When the MoSi₂(001)/Pca2_1-HfO₂(001)/MoSi₂(001) junction in short circuit with Si termination of both electrodes (8 cation planes thick, tetragonal MoSi2 strained to fit the film, abrupt single-domain model, polarization counted from cubic fluorite, at the interface that the polarization points away from) is calculated with r2SCAN+rVV10 (remark: not checked against measurements), the surface density of contacts between the film's O and the electrode's Si is 7.6 per nm², the shortest contact distance between film O and electrode Si atoms is 1.67 angstrom, the average O(film)–Si(electrode) contact distance is 1.69 angstrom, the surface density of contacts between the film's O and the electrode's Mo is 1.9 per nm², the shortest contact distance between film O and electrode Mo atoms is 2.39 angstrom and the average O(film)–Mo(electrode) contact distance is 2.39 angstrom.
When the CoSi₂(111)/Pca2_1-ZrO₂(111)/CoSi₂(111) junction in short circuit with Si termination of both electrodes (6 cation planes thick, fluorite-type CoSi2 strained to fit the film, abrupt single-domain model, polarization counted from cubic fluorite, at the interface that the polarization points toward) is calculated with r2SCAN+rVV10 (remark: not checked against measurements), the surface density of contacts between the film's O and the electrode's Si is 4.4 per nm², the shortest contact distance between film O and electrode Si atoms is 1.71 angstrom, the average O(film)–Si(electrode) contact distance is 1.75 angstrom, the surface density of contacts between the film's Zr and the electrode's Si is 17.5 per nm², the shortest contact distance between film Zr and electrode Si atoms is 3.04 angstrom and the average Zr(film)–Si(electrode) contact distance is 3.16 angstrom.